alpha-quartz silica, O-site N, charge 0, spin 1/2, about C1 symmetry, nucleus: O with 2 Si at 1.61 Å, 2.66 Å from the atom with the most spin
functional: DD-PBE0 on HSE06 geometries
¹⁷O isotropic hyperfine coupling constant: -12.4 MHz
uniaxial hyperfine constant b of the oxygen-17 nucleus (A∥ = a + 2b): -3.99 MHz
¹⁷O nuclear quadrupole coupling e²Qq/h: -5.33 MHz
Voronoi spin population of the atom: 0.021 electrons

monoclinic hafnium oxide (space group P2_1/c, no. 14), vacant Hf site, charge -3, spin 1/2, about C1 symmetry, nucleus: O with 2 Hf at 1.91 to 1.95 Å, 2.85 Å from the atom with the most spin
functional: HSE06
remark: this charge is never the stable one
¹⁷O isotropic hyperfine coupling constant: -3.95 MHz
uniaxial hyperfine constant b of the oxygen-17 nucleus (A∥ = a + 2b): -2.63 MHz
¹⁷O nuclear quadrupole coupling e²Qq/h: 1.38 MHz
asymmetry of the EFG tensor: 0.32
Voronoi spin population of the atom: 0.012 electrons
spin-up minus spin-down s occupation in the atom's PAW sphere: 0.001 electrons